Simulation summary

| formula | space group | case | method | result |
|---|---|---|---|---|
| AuPdSnZr | F-43m | on the lattice of ZrPdCuSn | PBEsol | minimum optical phonon frequency ω_min at the Γ point (imaginary modes negative) 108.6 cm⁻¹ |
| Cu4GaIn3O8 | P-3m1 | - | PET-MAD-S 1.6 (machine-learned potential) | minimum optical phonon frequency ω_min at the Γ point (imaginary modes negative) 24.59 cm⁻¹; mean phonon thermal conductivity κph at a temperature of 300 K 7.006 W/m-K; basal-plane (⊥ c) lattice thermal conductivity at room temperature 5.623 W/m-K; c-axis phonon thermal conductivity κph at room temperature 9.772 W/m-K; direction-averaged lattice contribution to the thermal conductivity at room temperature with every element isotopically pure 7.045 W/m-K |
| ZnHg3S4 | I-42m | - | HSE06 | minimum optical phonon frequency ω_min at the Γ point (imaginary modes negative) 32.43 cm⁻¹ |
| TaW6 | R-3m | - | PBEsol | minimum optical phonon frequency ω_min at the Γ point (imaginary modes negative) 139.2 cm⁻¹; e-ph resistivity at room temperature (I ∥ ab) 4.576 μΩ·cm; ρc (phonon-limited, 300 K) 4.388 μΩ·cm; λep 0.193; electron MFP at room temperature 23.72 nm |
| GeP2 | Pa-3 | at 8 GPa | HSE06 | minimum optical phonon frequency ω_min at the Γ point (imaginary modes negative) 100.5 cm⁻¹ |
| Be3CdS3Se | Pmm2 | - | PBEsol | minimum optical phonon frequency ω_min at the Γ point (imaginary modes negative) 65.34 cm⁻¹ |
| Hg2InRbSe4 | I222 | on the lattice of CsHg2InSe4 | PBEsol | minimum optical phonon frequency ω_min at the Γ point (imaginary modes negative) 25.79 cm⁻¹; direction-averaged optical dielectric constant 6.081; n_avg (long-wavelength limit, mean over directions) 2.466 |
| BrF2Rb | R-3m | -2.25% biaxial strain in the (0001) plane, other dimensions held | PBEsol | minimum optical phonon frequency ω_min at the Γ point (imaginary modes negative) 71.73 cm⁻¹; direction-averaged optical dielectric constant 2.230; n_avg (long-wavelength limit, mean over directions) 1.493; extraordinary minus ordinary refractive index 0.203 |
| Au3Cd2Si | R-3m | - | r2SCAN | minimum optical phonon frequency ω_min at the Γ point (imaginary modes negative) -54.59 cm⁻¹ |
| Cu2In2S3Te | C2 | +1.2% shear strain between [100] and [010] | PET-MAD-S 1.6+D3(BJ) (machine-learned potential) | minimum optical phonon frequency ω_min at the Γ point (imaginary modes negative) 59.49 cm⁻¹ |
| B3 MgTe | - | -1% uniaxial strain along [001] | PBEsol | minimum optical phonon frequency ω_min at the Γ point (imaginary modes negative) 237.7 cm⁻¹; direction-averaged optical dielectric constant 5.584; n_avg (long-wavelength limit, mean over directions) 2.363; extraordinary minus ordinary refractive index -0.005 |
| Br3IPt2 | P1 | - | r2SCAN | minimum optical phonon frequency ω_min at the Γ point (imaginary modes negative) 28.71 cm⁻¹; direction-averaged optical dielectric constant 6.322; n_avg (long-wavelength limit, mean over directions) 2.514 |
| 1T-S2Ta | P-3m1 | - | rev-vdW-DF2 | minimum optical phonon frequency ω_min at the Γ point (imaginary modes negative) 222.2 cm⁻¹ |
| Ag4CoNi | P4/mmm | - | EAM (force field) | minimum optical phonon frequency ω_min at the Γ point (imaginary modes negative) 64.86 cm⁻¹ |
| CN4Ta4V | P3m1 | - | PBEsol | minimum optical phonon frequency ω_min at the Γ point (imaginary modes negative) 83.01 cm⁻¹; e-ph resistivity at room temperature (I ∥ ab) 19.04 μΩ·cm; λep 0.238; electron MFP at room temperature 7.192 nm |
| AgIn | P6_3/mmc | - | PBEsol | minimum optical phonon frequency ω_min at the Γ point (imaginary modes negative) 93.18 cm⁻¹ |